{"compound": "Fe4Co3Pt", "space_group": "P4/mmm", "system": "+2% biaxial strain in the (100) plane", "method": "PBEsol", "net magnetization [μB/atom]": 2.1}
{"compound": "MgMnOTe", "space_group": "Pm", "method": "PBEsol", "net magnetization [μB/atom]": 0.0}
{"compound": "RbMgCrF7", "space_group": "Cmcm", "method": "r2SCAN", "net magnetization [μB/atom]": 0.2}
{"compound": "BaB2CrO6", "space_group": "R-3", "method": "PBE+U", "net magnetization [μB/atom]": 0.2}
{"compound": "tetragonal Fe3Pt2", "space_group": "P4/mmm, tetragonal", "method": "LDA", "net magnetization [μB/atom]": 1.5}
{"compound": "tetragonal AuFe6Pt", "space_group": "P4/mmm, tetragonal", "method": "vdW-DF-cx", "net magnetization [μB/atom]": 2.0}
{"compound": "trigonal CoNiRu", "space_group": "P3m1, trigonal", "method": "vdW-DF-cx", "net magnetization [μB/atom]": 0.0}
{"compound": "tetragonal FeO6OsSr2", "space_group": "P4/mmm, tetragonal", "system": "P4/mmm atomic arrangement with 33% mixed pairs", "method": "PBEsol", "remark": "doubtful", "net magnetization [μB/atom]": 0.5}
{"compound": "RbNa2Ni3F9", "space_group": "P63/mmc", "method": "PBE+U", "net magnetization [μB/atom]": 0.0}
{"compound": "monoclinic MnPS3", "space_group": "C2/m, monoclinic", "system": "+1.8% shear deformation between [010] and [100]", "method": "LDA", "net magnetization [μB/atom]": 0.0}
{"compound": "tetragonal NbO6Pb2Ti", "space_group": "P4/mmm, tetragonal", "method": "HSEsol", "net magnetization [μB/atom]": 0.1}
{"compound": "Na5CoSO2", "space_group": "P4/mmm", "system": "-1.5% biaxial strain in the (001) plane, other dimensions held", "method": "PBE", "net magnetization [μB/atom]": 0.2}
{"compound": "orthorhombic NbO8Ta2Ti", "space_group": "Imm2, orthorhombic", "method": "r2SCAN", "net magnetization [μB/atom]": 0.2}
{"compound": "tetragonal AsMn2", "space_group": "P4/nmm, tetragonal", "system": "ferromagnetic configuration", "method": "PBEsol", "net magnetization [μB/atom]": 1.6}
{"compound": "trigonal Co2Ir", "space_group": "P3m1, trigonal", "system": "under uniaxial strain of -0.5% in the [1-100] direction", "method": "PBE", "net magnetization [μB/atom]": 0.0}
{"compound": "MnNi2", "space_group": "I4/mmm", "method": "rev-vdW-DF2", "remark": "not the ground state; doubtful", "net magnetization [μB/atom]": 0.3}
{"compound": "monoclinic CrHf2N3", "space_group": "C2/m, monoclinic", "system": "C2/m site ordering", "method": "PBE", "net magnetization [μB/atom]": 0.2}
{"compound": "tetragonal CuNiRh", "space_group": "I4mm, tetragonal", "system": "(001) in-plane biaxial strain of +1%", "method": "LDA", "net magnetization [μB/atom]": 0.3}
{"compound": "tetragonal GdGe2V2", "space_group": "I4/mmm, tetragonal", "method": "LDA (VWN)", "net magnetization [μB/atom]": 1.4}
{"compound": "trigonal As3GaInTi", "space_group": "P3m1, trigonal", "method": "WC", "net magnetization [μB/atom]": 0.2}
{"compound": "monoclinic SbSe2Te2V", "space_group": "P2/m, monoclinic", "method": "PBEsol", "net magnetization [μB/atom]": 0.0}
{"compound": "MnN", "space_group": "I-4m2", "system": "+1.5% biaxial strain in the (001) plane", "method": "PBE", "net magnetization [μB/atom]": 0.0}
{"compound": "1T-CrSe2", "method": "PBEsol", "net magnetization [μB/atom]": 0.7}
{"compound": "tetragonal AgAs2CaCo", "space_group": "I-4m2, tetragonal", "system": "(001) in-plane biaxial strain of -1%", "method": "PBE", "net magnetization [μB/atom]": 0.0}
{"compound": "tetragonal Br2Cu3O4Sr2", "space_group": "I4/mmm, tetragonal", "system": "under uniaxial strain of +1% in the [001] direction", "method": "PBEsol", "remark": "doubtful", "net magnetization [μB/atom]": 0.1}
{"compound": "tetragonal MnO4Sr2", "space_group": "I4/mmm, tetragonal", "method": "HSE06", "remark": "not the ground state", "net magnetization [μB/atom]": 0.4}
{"compound": "monoclinic Na2NiO4Ti", "space_group": "P2/m, monoclinic", "system": "(100) in-plane biaxial strain of +0.75%", "method": "PBEsol+U", "net magnetization [μB/atom]": 0.2}
{"compound": "NiAs-type CrSb", "space_group": "P6_3/mmc, hexagonal", "method": "PBE", "net magnetization [μB/atom]": 1.3}
{"compound": "VSSe", "system": "sheet", "method": "LDA", "net magnetization [μB/atom]": 0.0}
{"compound": "Be3Ti", "space_group": "R-3m", "system": "+2.4% uniaxial strain along [11-20], other dimensions held", "method": "r2SCAN", "net magnetization [μB/atom]": 0.2}
{"compound": "tetragonal Fe5Ni2Pt3", "space_group": "P4/mmm, tetragonal", "system": "under uniaxial strain of +0.75% in the [100] direction", "method": "PBEsol", "net magnetization [μB/atom]": 1.6}
{"compound": "cubic AlCo2Cr", "space_group": "Fm-3m, cubic", "method": "PBEsol", "net magnetization [μB/atom]": 0.8, "experiment": "saturation moment per atom = 0.388 μB (at 4.2 or 5 K)"}